orthorhombic Mn$_{2}$Fe$_{2}$PdNi$_{5}$ (Pmmm, #47)
functional: SevenNet-l3i5 (machine-learned potential)
volume: 11.8 Å³ per atom

In2AlSb3 (Pmmn)
functional: DFT (LDA)
density of states within about 0.4 eV of the Fermi level: 0.367 states/eV per atom

Sn3SiO8 (C222)
functional: PBEsol+D3(BJ)
calculated band gap: 1.49 eV

SrPt2CuSi2 (P-3m1), (10-10) surface, 10.8 Å film
functional: r2SCAN+SOC
remark: doubtful
density of states within about 0.2 eV of the Fermi level: 0.384 states/eV per atom

Hg2Zn2S3Te (P3m1), (11-20) surface, 4.0 Å film
functional: DFT (LDA)
remark: doubtful: it includes the strain energy of another functional's geometry
surface energy: 0.22 J/m²

hexagonal YPt$_{2}$Ni$_{3}$ (P6/mmm, #191)
functional: DFT-r2SCAN
transverse speed of sound in a polycrystal: 2.551 km/s
elastic Debye temperature: 341.8 K

tetragonal TiNb$_{3}$C$_{2}$N$_{2}$ (I4/mmm, #139), neutral Nb vacancy (V$_{\mathrm{Nb}}$) (next to 4 C and 2 N), 32-atom cell
functional: OFR2
density of states within about 0.4 eV of the Fermi level: 0.344 states/eV per atom

tetragonal V$_{4}$AgS$_{8}$ (I-4m2, #119)
functional: MACE-MPA-0 (machine-learned potential)
volume: 18.4 Å³ per atom

(11-20)-oriented rhombohedral MgHg$_{3}$SeTe$_{3}$ surface (R3m, #160), 4.5 Å film
functional: DFT-HSE06
ionization potential: 5.75 eV

(001)-oriented α-cristobalite silicon(IV) oxide surface (P4$_{1}$2$_{1}$2, #92), 5.3 Å film
functional: DFT (LDA)
ionization potential: 8.12 eV
experiment: SiO2 (amorphous): ionisation energy = 9.4 eV

triclinic TaMo$_{3}$Se$_{7}$Te (P1, #1), Sb-on-Se substitution (Sb$_{\mathrm{Se}}$) (site 1 of 7), 1 in 14
functional: GAM
density of states within about 0.4 eV of the Fermi level: 0.506 states/eV per atom

orthorhombic LaZn$_{2}$GaGe (Imm2, #44)
functional: DFT (LDA)
remark: doubtful: it includes the strain energy of another functional's geometry
formation energy: -0.48 eV per atom

trigonal Pb$_{2}$SnS$_{2}$Te (P-3m1, #164), neutral antisite Te on the S sublattice (Te$_{\mathrm{S}}$), 24-atom cell, from the pure elements
functional: DFT-HSE06
formation energy: 0.30 eV

cubic GdPdBi (F-43m, #216)
functional: DFT-HSE06
remark: doubtful: it includes the strain energy of another functional's geometry
formation energy: -1.14 eV per atom

Hf3ZnO (Cmcm)
functional: DFT-r2SCAN
formation energy: -1.23 eV per atom

(001)-oriented monoclinic CsZnBr$_{3}$ surface (C2/m, #12), 17.4 Å film
functional: DFT-HSE06
ionization potential: 7.20 eV

MgAu5Ag2 (C2/m), neutral Ag-on-Mg antisite, 32-atom cell
functional: r2SCAN+SOC
density of states within about 0.4 eV of the Fermi level: 0.283 states/eV per atom

orthorhombic CsYZnSe$_{3}$ (Cmcm, #63), N-on-Se substitution (N$_{\mathrm{Se}}$) (4-fold site), 1 in 18
functional: DD-RSH-CAM
calculated widest gap near the Fermi level: 2.978 eV
largest spin moment on one atom: 0.216 μB
experiment: undoped CsYZnSe3 (orthorhombic, Cmcm): band gap = 2.41 eV (single crystal, (010) face)

(010)-oriented monoclinic LaScNiS$_{3}$ surface (P2$_{1}$/m, #11), 3.7 Å film
functional: HLE16
ionization potential: 5.58 eV

monoclinic Ir$_{8}$Si$_{3}$Ge (Pm, #6)
functional: DFT-r2SCAN
mean distance from Si to its 7 nearest neighbours: 2.480 Å
mean distance from Ge to its 7 nearest neighbours: 2.522 Å

monoclinic Sr$_{3}$Ag$_{2}$In$_{9}$ (C2/m, #12), neutral native In interstitial (In$_{\mathrm{i}}$), 28-atom cell
functional: DFT-r2SCAN
density of states within about 0.4 eV of the Fermi level: 0.315 states/eV per atom

hexagonal GdAgSi (P-62m, #189)
functional: MACE-MPA-0 (machine-learned potential)
elastic constant C44: 63.58 GPa
Poisson's ratio (Hill average): 0.246
longitudinal speed of sound in a polycrystal: 4.348 km/s
transverse speed of sound in a polycrystal: 2.523 km/s
elastic Debye temperature: 303.5 K

SrZnBiF (P4/nmm)
functional: HISS
calculated band gap: 0.65 eV

monoclinic TaSn$_{3}$S$_{4}$Se$_{4}$ (Pm, #6), freestanding sheet, 1 layer
functional: HISS
remark: doubtful
work function: 5.54 eV

(100)-oriented orthorhombic Co$_{5}$Cu$_{2}$ surface (Immm, #71), 3.7 Å film
functional: DFT-r2SCAN
surface energy: 2.34 J/m²

Pt4S6TeSe (Cm)
functional: SevenNet-0 (machine-learned potential)
remark: doubtful: it includes the strain energy of another functional's geometry
energy of mixing from Pt2S3Se and Pt2S3Te in the Pm structure: -2.685 meV/atom

monoclinic CsHF (C2/m, #12), Ba-on-Cs substitution (Ba$_{\mathrm{Cs}}$), 1 in 8
functional: DFT-PBEsol
substitution energy: -0.47 eV

monoclinic Sc$_{6}$Zr$_{3}$S$_{2}$O (C2/m, #12)
functional: MACE-MPA-0 (machine-learned potential)
shear modulus (Hill average): 29.18 GPa
Young's modulus (Hill average): 78.56 GPa
highest zone-centre vibration of the computed cell: 415.1 cm⁻¹
energy of mixing from Sc2ZrO and Sc2ZrS in the Cmmm structure: 29.68 meV/atom
Poisson's ratio (Hill average): 0.346
longitudinal speed of sound in a polycrystal: 5.409 km/s

monoclinic Co$_{2}$PtNi$_{3}$ (C2/m, #12), neutral Co vacancy (V$_{\mathrm{Co}}$) (next to 6 Co and 6 Ni), 36-atom cell, from the pure elements
functional: DFT-PBEsol
formation energy: 1.61 eV

CoSn8 (P-62m), (10-10) surface, 6.9 Å film
functional: DFT-r2SCAN
work function: 4.19 eV

orthorhombic Ti$_{2}$NbSn (Ama2, #40)
functional: r2SCAN+D3(BJ)
density of states within about 0.2 eV of the Fermi level: 1.448 states/eV per atom

KCu2BiCl6 (P-1), neutral Cl vacancy, 30-atom cell
functional: DSH
calculated widest gap near the Fermi level: 3.104 eV
calculated gap between filled and empty levels: 3.104 eV
net spin moment of the cell: 1 μB
largest spin moment on one atom: 0.410 μB